1. Pt7Mg3 in C2/m: SevenNet-0 (machine-learned potential) (remark: without LO-TO splitting) maximum zone-center phonon frequency (no LO-TO splitting) 270 cm⁻¹